Calculated properties

Q: What does HSE06 on r²SCAN+rVV10 geometries give for an m-ZrO2 (010) slab in vacuum (P21/c, 6 cation layers) (both surfaces substituted, each with 1 × (3 O → 2 N) per 27 Å²) (remark: this method missed its lab check; the k-mesh can miss a band edge)?
A: The IP (bulk VBM, average of both sides) is 6.70 eV.

Task: estimate the one-shot HSE06 on r²SCAN+rVV10 orbitals and geometries result for an m-ZrO2 (001) slab in vacuum (P21/c, 6 cation layers) (2×1 cell, bare, 2 Lu and 1 V_O per 54 Å² cell with Lu substituted for Zr, dopants in the middle layers) (remark: not checked against measurements; the doped film is only metastable; the k-mesh can miss a band edge; 4f levels left out).
Answer: surface ionization potential on the side where the vacuum level lies higher 8.91 eV, IE (lower-E_vac face) 8.82 eV, χ (face with higher E_vac) 3.64 eV, E_vac − E_CBM on the side where the vacuum level is lower 3.55 eV and theoretical band gap (counting any surface states) 5.27 eV

Q: What does HSE06 on r²SCAN+rVV10 geometries give for a Pca2_1 Hf0.5Zr0.5O2 (100) slab in vacuum (6 cation layers) (+3% in-plane biaxial strain, no adsorbates, polar axis along [001], Hf and Zr on alternating planes) (remark: this method missed its lab check; it may have no barrier to the lower form; only metastable; the k-mesh can miss a band edge)?
A: The IE from the bulk valence band edge (P⁺ face) is 8.00 eV.

Q: What does one-shot HSE06 on r²SCAN+rVV10 orbitals and geometries give for a freestanding (-201)-oriented film of θ-phase Al2O3 (C2/m, 6 cation layers thick) (planes indexed in a 11.8 × 2.9 × 5.6 Å lattice, (2×1) surface mesh, loading of 2 HF/41 Å² on each face) (remark: this method missed its lab check; sensitive to the arrangement of H; the k-mesh can miss a band edge)?
A: The IP (bulk VBM, average of both sides) is 7.35 eV.

Task: estimate the one-shot HSE06 on r²SCAN+rVV10 orbitals and geometries result for a free-standing (-101) film of 8 cation layers cut from monoclinic (P21/c) HfO2 (with 3 H2O taken up on each face per 35 Å² cell) (remark: this method missed its lab check; sensitive to the arrangement of H; the k-mesh can miss a band edge).
Answer: IP (bulk VBM, average of both sides) 7.04 eV

Q: What does r²SCAN+rVV10 give for a free-standing α-Ga2O3(10-10) thin film (corundum, R-3c, 10 cation layers) (indices defined for lattice constants 5.0, 5.0, 13.4 Å, nothing adsorbed) (remark: not checked against measurements; the k-mesh can miss a band edge)?
A: The VBM depth below the mean vacuum level of the two faces is 7.28 eV, the electron affinity averaged over both surfaces is 4.55 eV and the theoretical band gap (counting any surface states) is 2.73 eV.

Q: What does one-shot HSE06 on r²SCAN+rVV10 orbitals and geometries give for the 4-cation-layer unsupported (101) slab of anatase TiO2 (space group I41/amd) (2×1 supercell (39 Å²), on top and bottom faces alike 1 sets each of 3 O replaced by 2 N) (remark: not checked against measurements; the k-mesh can miss a band edge)?
A: The VBM depth below the mean vacuum level of the two faces is 6.83 eV.

Q: What does one-shot HSE06 on r²SCAN+rVV10 orbitals and geometries give for an unsupported 6-cation-layer ZrO2 (101) slab cleaved from the tetragonal P42/nmc phase ((hkl) relative to a 3.6 Å × 3.6 Å × 5.2 Å cell, 1 × 2 in-plane supercell, adsorbate-free, 1 Si on Zr sites per 91 Å² cell, dopants in the slab's central layers) (remark: not checked against measurements; the k-mesh can miss a band edge)?
A: The VBM depth below the mean vacuum level of the two faces is 7.97 eV, the electron affinity averaged over both surfaces is 2.33 eV and the theoretical band gap (counting any surface states) is 5.64 eV.

Task: estimate the r²SCAN+rVV10 result for a free-standing (001) film of 6 cation layers cut from α-PbO2-type (Pbcn) GeO2 (indexed on a 4.3 × 5.3 × 4.8 Å cell, bare) (remark: the same calculation in HSE06 missed its lab check; the k-mesh can miss a band edge).
Answer: IP (bulk VBM, average of both sides) 9.08 eV